| formula | symmetry | functional | formation energy [eV/atom] |
|---|---|---|---|
| indium gallium arsenide InGa4As5 | I-4m2 | vdW-DF-cx | -0.26 |
| Mg-Rh-Cu-In compound MgRhCuIn | Pmmm | r2SCAN meta-GGA | -0.33 |